First-principles data

AuLaPb in P63/mmc, hexagonal / DFT-r2SCAN / electrons per atom (filled shells, Pb 6s): 1.5 / band centre from the Fermi level (filled shells, Pb 6s): -9.08 eV / electrons per atom (filled shells, Pb 6p): 3.1 / band centre from the Fermi level (filled shells, Pb 6p): -2.31 eV
CrIn5Zr in P4/mmm, tetragonal / DFT-r2SCAN / electrons per atom (filled shells, Zr 4d): 3.2 / band centre from the Fermi level (filled shells, Zr 4d): -2.24 eV / electrons per atom (filled shells, Cr 3d): 5.1 / band centre from the Fermi level (filled shells, Cr 3d): -2.09 eV / electrons per atom (filled shells, In 5s): 1.1 / band centre from the Fermi level (filled shells, In 5s): -5.99 eV
Ba2PbTl in P21/m, monoclinic / DFT-r2SCAN / electrons per atom (filled shells, Ba 5p): 6.0 / band centre from the valence band top (filled shells, Ba 5p): -14.11 eV / electrons per atom (filled shells, Tl 6s): 1.7 / band centre from the valence band top (filled shells, Tl 6s): -6.08 eV / electrons per atom (filled shells, Tl 6p): 2.6 / band centre from the valence band top (filled shells, Tl 6p): -1.15 eV
CrO4S in Cmcm, orthorhombic / r2SCAN+U / electrons per atom (filled shells, Cr 3d): 4.3 / band centre from the valence band top (filled shells, Cr 3d): -1.93 eV / electrons per atom (filled shells, S 3p): 1.2 / band centre from the valence band top (filled shells, S 3p): -9.32 eV / electrons per atom (filled shells, O 2p): 4.7 / band centre from the valence band top (filled shells, O 2p): -5.87 eV
AtBiBr4 in C2/c, monoclinic / r2SCAN+rVV10 / electrons per atom (filled shells, Bi 6s): 2.0 / band centre from the valence band top (filled shells, Bi 6s): -10.18 eV / electrons per atom (filled shells, Bi 6p): 2.0 / electrons per atom (filled shells, At 6p): 4.8 / band centre from the valence band top (filled shells, At 6p): -1.56 eV / electrons per atom (filled shells, Br 4p): 5.3
C6H6NO8PrS in P-1, triclinic / r2SCAN+rVV10 / electrons per atom (filled shells, C 2p): 2.7 / band centre from the valence band top (filled shells, C 2p): -5.10 eV / electrons per atom (filled shells, O 2p): 4.8 / band centre from the valence band top (filled shells, O 2p): -3.14 eV / electrons per atom (filled shells, S 3p): 1.2 / band centre from the valence band top (filled shells, S 3p): -6.56 eV
AlInY3 in Cmcm, orthorhombic / DFT-r2SCAN / electrons per atom (filled shells, Al 3p): 2.2 / band centre from the Fermi level (filled shells, Al 3p): -1.96 eV
YSF in R-3m / DFT-r2SCAN / electrons per atom (filled shells, Y 4d): 1.4 / band centre from the valence band top (filled shells, Y 4d): -3.52 eV / electrons per atom (filled shells, S 3p): 4.8 / band centre from the valence band top (filled shells, S 3p): -1.56 eV / electrons per atom (filled shells, F 2p): 5.6 / band centre from the valence band top (filled shells, F 2p): -4.83 eV
Ga3La2RhZn4 in P-4m2, tetragonal / DFT-r2SCAN / electrons per atom (filled shells, Zn 3d): 9.9 / band centre from the Fermi level (filled shells, Zn 3d): -7.39 eV / electrons per atom (filled shells, Ga 4s): 1.4 / band centre from the Fermi level (filled shells, Ga 4s): -6.54 eV / electrons per atom (filled shells, Ga 4p): 2.9 / band centre from the Fermi level (filled shells, Ga 4p): -2.44 eV
Ga8In2Zn in P4/mmm, tetragonal / DFT-r2SCAN / electrons per atom (filled shells, Ga 4s): 1.2 / band centre from the Fermi level (filled shells, Ga 4s): -5.69 eV / electrons per atom (filled shells, Ga 4p): 2.0 / band centre from the Fermi level (filled shells, Ga 4p): -3.88 eV
Cs3PS7Sn in P-1, triclinic / r2SCAN+rVV10 / electrons per atom (filled shells, S 3p): 4.7 / band centre from the valence band top (filled shells, S 3p): -1.92 eV
C7H9AuCl2N in C2/m, monoclinic / r2SCAN+rVV10 / electrons per atom (filled shells, C 2p): 2.8 / band centre from the valence band top (filled shells, C 2p): -4.56 eV / electrons per atom (filled shells, Cl 3p): 5.4 / band centre from the valence band top (filled shells, Cl 3p): -1.86 eV
Ga5S12Y3 in Ia-3d, cubic / DFT-r2SCAN / electrons per atom (filled shells, Y 4d): 1.6 / electrons per atom (filled shells, Ga 4s): 0.9 / band centre from the valence band top (filled shells, Ga 4s): -7.37 eV / electrons per atom (filled shells, Ga 4p): 1.7 / electrons per atom (filled shells, S 3p): 4.7 / band centre from the valence band top (filled shells, S 3p): -2.09 eV
tin sesquiselenide in Pnma, orthorhombic / r2SCAN+rVV10 / electrons per atom (filled shells, Sn 5s): 1.6 / band centre from the valence band top (filled shells, Sn 5s): -6.58 eV / electrons per atom (filled shells, Sn 5p): 1.9 / electrons per atom (filled shells, Se 4p): 4.5 / band centre from the valence band top (filled shells, Se 4p): -2.74 eV
Au14GaGe in Amm2, orthorhombic / DFT-r2SCAN / electrons per atom (filled shells, Ge 4s): 1.7 / band centre from the Fermi level (filled shells, Ge 4s): -8.02 eV / electrons per atom (filled shells, Ge 4p): 2.8 / band centre from the Fermi level (filled shells, Ge 4p): -4.32 eV
Ti3Ru2Pd in P4/mmm / DFT-r2SCAN / electrons per atom (filled shells, Ti 3d): 2.8 / band centre from the Fermi level (filled shells, Ti 3d): -2.70 eV / electrons per atom (filled shells, Ru 4d): 7.4 / band centre from the Fermi level (filled shells, Ru 4d): -3.22 eV / electrons per atom (filled shells, Pd 4d): 9.2 / band centre from the Fermi level (filled shells, Pd 4d): -4.14 eV
AlB2Mn5Ta2 in P4/mbm, tetragonal / DFT-r2SCAN / electrons per atom (filled shells, B 2p): 2.7 / band centre from the Fermi level (filled shells, B 2p): -4.16 eV
Ca8Rh3Pt2 in Cmmm / DFT-r2SCAN / electrons per atom (filled shells, Rh 4d): 9.0 / band centre from the Fermi level (filled shells, Rh 4d): -1.46 eV / electrons per atom (filled shells, Pt 5d): 9.6 / band centre from the Fermi level (filled shells, Pt 5d): -2.81 eV
Cu2InTe3 in Imm2, orthorhombic / r2SCAN+rVV10 / electrons per atom (filled shells, Cu 3d): 9.8 / band centre from the Fermi level (filled shells, Cu 3d): -2.45 eV / electrons per atom (filled shells, In 5s): 1.2 / band centre from the Fermi level (filled shells, In 5s): -6.03 eV / electrons per atom (filled shells, In 5p): 1.7 / electrons per atom (filled shells, Te 5s): 1.8
FePtRuTa in Pmmm, orthorhombic / DFT-r2SCAN / electrons per atom (filled shells, Ta 5d): 3.9 / band centre from the Fermi level (filled shells, Ta 5d): -3.29 eV / electrons per atom (filled shells, Fe 3d): 6.6 / band centre from the Fermi level (filled shells, Fe 3d): -2.78 eV / electrons per atom (filled shells, Ru 4d): 7.4 / band centre from the Fermi level (filled shells, Ru 4d): -2.61 eV
Ga2MnNb6 in P-62m, hexagonal / DFT-r2SCAN / electrons per atom (filled shells, Ga 4p): 2.3 / band centre from the Fermi level (filled shells, Ga 4p): -2.50 eV
Al5Si in Cm / DFT-r2SCAN / electrons per atom (filled shells, Al 3p): 2.0 / band centre from the Fermi level (filled shells, Al 3p): -4.80 eV / electrons per atom (filled shells, Si 3p): 2.6 / band centre from the Fermi level (filled shells, Si 3p): -4.43 eV
Al8MgY3 in P3m1, trigonal / DFT-r2SCAN / electrons per atom (filled shells, Y 4d): 2.3 / band centre from the Fermi level (filled shells, Y 4d): -1.98 eV / electrons per atom (filled shells, Al 3p): 2.3 / band centre from the Fermi level (filled shells, Al 3p): -3.32 eV
La2Pd6Sn in P-3m1, trigonal / DFT-r2SCAN / electrons per atom (filled shells, La 5d): 2.0 / band centre from the Fermi level (filled shells, La 5d): -2.83 eV / electrons per atom (filled shells, La 4f): 0.2 / band centre from the Fermi level (filled shells, La 4f): -2.36 eV / electrons per atom (filled shells, Pd 4d): 9.3 / band centre from the Fermi level (filled shells, Pd 4d): -3.03 eV
H12Li4N6Zn in C2221, orthorhombic / DFT-r2SCAN / electrons per atom (filled shells, Zn 3d): 10 / band centre from the valence band top (filled shells, Zn 3d): -4.54 eV / electrons per atom (filled shells, N 2p): 4.6 / band centre from the valence band top (filled shells, N 2p): -3.04 eV / electrons per atom (filled shells, H 1s): 0.4 / band centre from the valence band top (filled shells, H 1s): -5.75 eV
Au3CuPd12 in P4/mmm, tetragonal / DFT-r2SCAN / electrons per atom (filled shells, Pd 4d): 9.3 / band centre from the Fermi level (filled shells, Pd 4d): -2.35 eV / electrons per atom (filled shells, Cu 3d): 9.8 / band centre from the Fermi level (filled shells, Cu 3d): -1.89 eV / electrons per atom (filled shells, Au 5d): 9.7 / band centre from the Fermi level (filled shells, Au 5d): -3.96 eV
Ag2GeSbSe4 in Pmn21, orthorhombic / r2SCAN+rVV10 / electrons per atom (filled shells, Ag 4d): 9.8 / band centre from the Fermi level (filled shells, Ag 4d): -3.84 eV / electrons per atom (filled shells, Ge 4s): 1.8 / band centre from the Fermi level (filled shells, Ge 4s): -7.38 eV / electrons per atom (filled shells, Ge 4p): 2.0 / electrons per atom (filled shells, Sb 5s): 1.8
Au5CuIn2 in Pbam, orthorhombic / DFT-r2SCAN / electrons per atom (filled shells, In 5p): 2.4 / band centre from the Fermi level (filled shells, In 5p): -4.30 eV
La3PtRu in P21/c, monoclinic / DFT-r2SCAN / electrons per atom (filled shells, La 5d): 2.1 / band centre from the Fermi level (filled shells, La 5d): -1.97 eV / electrons per atom (filled shells, La 4f): 0.2 / band centre from the Fermi level (filled shells, La 4f): -1.83 eV / electrons per atom (filled shells, Ru 4d): 7.4 / band centre from the Fermi level (filled shells, Ru 4d): -1.88 eV
MnMoO6Sr2 in P1, triclinic / r2SCAN+U / electrons per atom (filled shells, Mn 3d): 5.0 / band centre from the valence band top (filled shells, Mn 3d): -3.74 eV / electrons per atom (filled shells, Mo 4d): 3.4 / band centre from the valence band top (filled shells, Mo 4d): -5.76 eV / electrons per atom (filled shells, O 2p): 5.1 / band centre from the valence band top (filled shells, O 2p): -4.06 eV
Ca2Al in C2/m / DFT-r2SCAN / electrons per atom (filled shells, Al 3p): 3.2 / band centre from the Fermi level (filled shells, Al 3p): -1.60 eV
Ga2S2Se in Cc, monoclinic / DFT-r2SCAN / electrons per atom (filled shells, Ga 4s): 1.0 / band centre from the valence band top (filled shells, Ga 4s): -7.44 eV / electrons per atom (filled shells, Ga 4p): 1.7 / electrons per atom (filled shells, Se 4p): 4.4 / band centre from the valence band top (filled shells, Se 4p): -2.61 eV / electrons per atom (filled shells, S 3p): 4.6